First-principles data

[r2SCAN-D4//ωB97X-D3(BJ)] gaseous IrCl2⁺, quintet, cation of: iridium dichloride (remark: the singlet is spin-contaminated, so the true gap may differ much): singlet–quintet electronic energy gap, E(singlet) − E(quintet) = 0.43 eV
[B2GP-PLYP-D3(BJ)//ωB97X-D3(BJ)] gas-phase DI process e⁻ + RuBr(CO)3 → 2e⁻ + RuBr(CO)2⁺ + CO (remark: not checked against measurements): thermochemical threshold at 0 K = 10.01 eV
[RPBE on rescaled r2SCAN geometries] Mo (Im-3m), free-standing 2.28 nm thick (111) film, 25 atomic layers (remark: this method missed its lab check on elements' work functions): WF = 3.86 eV
[PBEsol (partly with r2SCAN force constants) + T-matrix and Boltzmann transport] baddeleyite-type hafnium oxide, substitutional Ca impurity at the Hf site, direction-averaged, q = -2, n_def = 1e20 cm⁻³, carrier-phonon scattering not included (remark: the same calculation in r2SCAN missed its lab check on dopants that give free carriers; the defect's scattering is probably a little low; the host's anharmonic force constants fit less well than usual): lattice thermal conductivity κ_L at 300 K including only the force-constant perturbation of the defect = 11.7 W/(m K)
[r²SCAN] HZO (Pc), pair made of a substitutional Si impurity at the Hf site and a H interstitial, polar orthorhombic phase, Hf and Zr in alternate (001) planes, charge +1, atom: O with 1 Hf at 2.01 Å and 2 Zr at 2.03 to 2.13 Å, 1.9 Å from the defect: O Bader charge q (ground state) = -1.28 e, O Bader charge variation ΔQ with respect to the perfect lattice = 0.06 e
[harmonic transition-state theory on rev-vdW-DF2] H atom transfer from adsorbed CH3NCCH2 to the Al-terminated RuAl(100) surface, leaving CH2CNCH2* (remark: this method missed its lab check on barriers; the barrier may be too low, as DFT didn't follow the whole path): log10 of the forward rate coefficient in s⁻¹ at 200 °C = 3.1, log10 of the forward rate coefficient in s⁻¹ at 300 °C = 4.9, log10 of the forward rate coefficient in s⁻¹ at 400 °C = 6.1, log10 of the site-normalized backward rate constant in s⁻¹ at unit coverages, 300 °C = 6.4, reactive sticking coefficient at 300 °C (log10) = 0.0
[PW6B95-D3(BJ) on a saddle from the learned potential OrbMol-v2] gas-phase silylation CoCp(CO)2 + SiH4 → Co(SiH3)(CO)2 + CpH (remark: not checked against measurements; DFT didn't confirm this saddle): singlet transition-state energy without ZPE relative to the free reactants = 201.2 kJ/mol
[vdW-DF2] MoF6 adsorbed on TiN(111), with a full layer of O in the places of the next N, and H on one O in three, coverage 1.08 per nm², intact (remark: not checked against measurements; an idealized termination; a bond of the surface opens): adsorption energy, defined as E(adsorbate/surface) − E(surface) − E(free adsorbate) = -2.55 eV
[transition-state theory on r2SCAN+rVV10 with PBEsol's prefactor] Ru adatom on Ru(0001) at a B step with a triangular microfacet and Ti at every third edge site (remark: this method missed its lab check on barriers; the adatom is metastable, as it's lower once it enters or rearranges the surface; the program warned about an electronic state; functionals disagree on its spin; the slab's magnetism may be an artefact; the added element's arrangement is assumed): jump rate per path parallel to the step at its foot, 25 °C = 20 s⁻¹, jump rate per path parallel to the step at its foot, 100 °C = 3100 s⁻¹, jump rate per path parallel to the step at its foot, 250 °C = 950000 s⁻¹, jump rate per path parallel to the step at its foot, 400 °C = 2.3e+07 s⁻¹
[r2SCAN+rVV10] wurtzite GaN with Ca on 16.7% of the cation sites and Ti on 16.7% of the cation sites, stress-free, one quasi-random Ga32Ca8Ti8N48 cell, lowest unconstrained path found for polarization reversal in 48 formula units (remark: not checked against measurements): polarization switching barrier = 71.4 meV per formula unit
[rev-vdW-DF2 on r2SCAN+rVV10 geometries] single N2 molecule on a free-standing nanoporous h-BN monolayer (one N and its three nearest neighbours removed, 6 pore-edge atoms substituted by O) (remark: r2SCAN+rVV10 missed its lab check on the few such cases measured): E_ads (physisorption, negative = bound) = -0.140 eV
[r2SCAN on r2SCAN+rVV10 geometries] bare Ir(111) surface, Si atom (in Br2Si; bonded to 2 Br, and to 2 Ir of the surface) of reacted SiBr4 (split into Br2Si (on Ir) and 2 × Br (on Ir)), surface coverage 0.98 nm⁻² (remark: other products may be lower): ground-state QTAIM charge of Si = 1.94 e, final-state partial charge on Si from Bader analysis, including the charge of the core hole = 0.66 e, screening electrons gained by the adsorbate with the core hole (Bader count, which overstates charge transfer) = 1.72